Formula & Symmetry & System & Theory & Remark & Result \\
\hline
SiGe (F-43m) with Sn on 3.12% of the Ge sites (7.3×10²⁰ cm⁻³) & - & ordered alloy, periodic array of neutral dopants, at the undoped r2SCAN lattice, site symmetry -43m & DFT (r2SCAN) & not checked against measurements & average bond length around Sn 2.532 Å; magnitude of the Sn off-centring from the lattice site 0.00 Å; average first-shell distance around the replaced atom in the undoped lattice 2.402 Å \\
InGaZnO$_4$ in the amorphous phase & - & O atom (bonded to 2 In and 1 Zn at 1.97 to 2.10 Å), defect-free quenched configuration #6 & r²SCAN with semicore states & such values missed their lab check; a learned potential made the glass & ¹⁷O NMR quadrupolar coupling parameter C_Q 3.94 MHz \\
bare monoclinic ZrO2(-111) & - & ordered monolayer of the thiol C8H18S (R-SH → RS* + H*, R = octyl, H* on a surface anion), 2.25 molecules per nm², 1 per cell & rev-vdW-DF2 & this kind of calculation missed its lab check; such changes were mostly too negative & work function shift relative to the uncoated surface, from the vacuum potential step in the absence of band bending -0.76 eV \\
HCl on α-cristobalite SiO$_2$ (101) with 4.9 F per square nanometre & - & not dissociated, surface concentration 0.61E14 cm-2 & r²SCAN+rVV10 & - & Q$_{Bader}$(adsorbate), net 0.01 e; change in vacuum level on adsorption -0.01 eV \\
reaction RuO(PhEt)* → RuO* + PhEt* on Ru(10-11) & - & PhEt: ethylbenzene & rev-vdW-DF2 & - & Ru-C bond length in the transition state (breaking bond) 2.70 Å; transition-state imaginary-mode wavenumber with immobile slab atoms, sign dropped 88 cm⁻¹; net Bader charge of the adsorbate at the transition state -1.02 e; ZPE correction to the forward barrier 0.03 eV \\
free-standing HfO$_2$ slab (parent phase: monoclinic P21/c, orientation: (001), cation layers: 6) & - & HCl adsorbed on both faces, 1 per 26 Å² on each & HSE06 on r²SCAN+rVV10 geometries & this method missed its lab check; sensitive to the arrangement of H; the k-mesh can miss a band edge & E$_{vac}$ − E$_{VBM}$(bulk) averaged over both surfaces 8.64 eV \\
amorphous multicomponent oxide with In, Ga and Zn cations in a mole ratio of 3:1:2 & - & O atom (bonded to 1 In, 1 Ga and 1 Zn; 3.66 Å from the defect) at interstitial H (charge -1; as H on metal; nearest metals Zn at 1.6 Å, In at 2.1 Å, Zn at 2.6 Å, Zn at 2.7 Å and Zn at 3.1 Å) & HSE06 on r²SCAN geometries & such values missed their lab check; a learned potential made the glass; usually not the lowest form at this charge & ¹⁷O NMR quadrupolar coupling parameter C_Q 5.50 MHz \\
Ir(111)-(2×2) with 0.25 ML of O in fcc sites & - & N atom (bonded to 2 C and Ti, and to Ir of the surface; one of 2 alike) of intact adsorbed Ti(NMe2)4, surface concentration Γ = 0.98 nm⁻² & PBEsol ΔSCF on r²SCAN+rVV10 geometries & its lab check passed, but had no case like this; partly dissociated, with a bond stretched by over 18% & Fermi-referenced N 1s XPS binding energy calibrated to a single measured peak 397.94 eV \\
Mo(110) with 8.0 F/nm² on the terrace & - & etch step *MoOF2 + *F → MoOF3(g) (the Mo is an adatom, and takes F from the terrace), 1.12 nm² slab cell & r²SCAN+rVV10 & a structure isn't fully relaxed & Bader charge of the reacting F atom at the transition state -0.73 e \\
Cu at the fcc Rh Σ7 (321)[$\bar{1}$11] symmetric tilt GB & - & substitutional at a Rh site 3.4 Å from the GB plane, one solute per 0.81 nm² & DFT (r2SCAN) & this method missed its lab check & energy of the segregated solute minus that of the solute on a substitutional site in bulk Rh -0.12 eV \\
β-Si3N4 & P63/m & Sn on Si's site, neutral, 1e20 defects/cm³, averaged over directions & HSE06 (partly with r²SCAN force constants) + T-matrix and Boltzmann transport & the same calculation in r2SCAN missed its lab check; may not be converged in the phonon mesh; this method makes the pure crystal's conductivity far too high & lattice thermal conductivity κ$_L$ at 300 K in the mass-only approximation for defect scattering 85.8 W/(m·K); LTC at 300 K with the defect modelled solely by changes in interatomic force constants 123 W/(m·K) \\
diniobium nitride & No. 162 & vacancy-mediated migration of Co, substitutional on the Nb site, paired with V_Nb & PBEsol on r²SCAN geometries & not checked against measurements & solute–vacancy binding energy (positive = attractive) 0.50 eV \\